{"compound": "potassium tetrafluoroargentate(II) (K2AgF4)", "space_group": "#139", "method": "r2SCAN", "remark": "the magnetic order is undecided", "magnetization M [μB per atom]": 0.1}